Computed values

According to r2SCAN+rVV10, Cs2CuNbSe4 (space group Fddd, #70) has a calculated direct gap Eg^dir of 2.24 eV.
According to HSE06, In2TeS4 (space group I4/m, #87) has an optical dielectric constant of 7.04, a real part of the refractive index of 2.65, an optical birefringence of 0.371, a reflectance R (hν < Eg) of 0.205 and an electronic contribution to the polarizability of 28.5 Å³ per formula unit.
According to r2SCAN + SOC, conduction electrons in BaP3 (space group P21/c, #14) has a Seebeck coefficient at 600 K and a carrier concentration of 1e+18 cm⁻³ of -730 μV K⁻¹, a Seebeck coefficient at 600 K and a carrier concentration of 1e+19 cm⁻³ of -532 μV K⁻¹, a Seebeck coefficient at 600 K and a carrier concentration of 1e+20 cm⁻³ of -334 μV K⁻¹ and a Seebeck coefficient at 600 K and a carrier concentration of 1e+21 cm⁻³ of -145 μV K⁻¹.
At the r2SCAN level, CuGaGeS4 (space group I-4, #82) shows a position of the strongest infrared absorption band of 342 cm-1, an IR intensity of the most intense mode of 724 km/mol, a total infrared absorption intensity of 1822 km/mol and a max. polar LO freq. of 407 cm-1.
According to r2SCAN + SOC, ordered Ga0.25Al0.75P (space group P-43m, #215) has an undoped Seebeck coefficient at 900 K of -91 μV K⁻¹.
At the r2SCAN level, ZnGeTeO6 (space group P312, #149) (temperature: 300 K) shows an intragranular κ_lat along the a axis (grain size 100 nm) of 6.3 W/m·K, a κL along b in a single 100 nm grain of 6.3 W/m·K and a κL along c in a single 100 nm grain of 4.0 W/m·K.
At the r2SCAN+rVV10 level, tetradymite-type Sb2Te2Se shows an average on-site force constant of Sb of 73 N/m, an average on-site force constant of Te of 74 N/m and an average on-site force constant of Se of 57 N/m.
According to r2SCAN, La2IrAu3Ge4 (space group P4mm, #99) has a phonon energy at which the cumulative resistivity at 77 K reaches 50% of its total of 7.2 meV.
At the r2SCAN level, MgPtTeO6 (space group P-31c, #163) shows a √⟨u_c²⟩ of Mg at 298 K of 0.079 angstrom, a square root of the mean-square displacement (MSD) of Mg along an axis normal to c at 298 K of 0.078 angstrom, a √⟨u_c²⟩ of Pt at 298 K of 0.061 angstrom, a square root of the mean-square displacement (MSD) of Pt along an axis normal to c at 298 K of 0.048 angstrom, a √⟨u_c²⟩ of Te at 298 K of 0.062 angstrom and a square root of the mean-square displacement (MSD) of Te along an axis normal to c at 298 K of 0.050 angstrom.
According to r2SCAN, arsenopyrite-type FeAsTe has a fixed-lattice dE_CBM/dT at 300 K of -0.14 meV/K, a zero-point renormalization of the conduction band minimum at fixed lattice parameters of -33 meV and a conduction band edge shift at 300 K (fixed lattice) of -60 meV.
At the r2SCAN+U level, Cs2Mn(SO4)2·6H2O (space group P21/c) shows a Cs root mean square displacement (1D RMSD) at 298 K of 0.170 angstrom, a Mn root mean square displacement (1D RMSD) at 298 K of 0.140 angstrom, a H root mean square displacement (1D RMSD) at 298 K of 0.196 angstrom, a S root mean square displacement (1D RMSD) at 298 K of 0.136 angstrom and an O root mean square displacement (1D RMSD) at 298 K of 0.169 angstrom.
According to r2SCAN, SmNiIn (space group P-62m, #189) has a F_vib including zero-point energy at 50 K of 20 meV/atom, a F_vib including zero-point energy at 100 K of 14 meV/atom, a F_vib including zero-point energy at 200 K of -13 meV/atom, a F_vib including zero-point energy at 298 K of -51 meV/atom, a F_vib including zero-point energy at 600 K of -213 meV/atom and a F_vib including zero-point energy at 1000 K of -487 meV/atom.
According to r2SCAN, Ni7PdSi8 (space group P-1, #2) (temperature: 300 K) has a median mean free path of heat-carrying phonons of 49 nm, a median group speed of heat-conducting phonon modes of 3.8 km/s and a median lifetime of heat-carrying phonons of 11 ps.
According to r2SCAN, MgRh2Se4 (space group Fd-3m, #227) has an effective longitudinal optical phonon frequency of 31 meV.
At the r2SCAN+U level, ZnGaVO4 (space group C2/m, #12) shows an average Zn vibrational frequency ωav of 187 cm-1, an average Ga vibrational frequency ωav of 231 cm-1, an average V vibrational frequency ωav of 306 cm-1 and an average O vibrational frequency ωav of 464 cm-1.
At the r2SCAN level, the carbon 1s core state in Sm5Si3C (space group P63/mcm, #193) (reference: graphite, in space group 194) shows an electron binding energy with the Fermi level taken as zero of 280.69 eV, a core-level ΔEb of -3.71 eV, an initial-state core-level shift of -1.94 eV and a BE shift due to core-hole screening of -1.77 eV.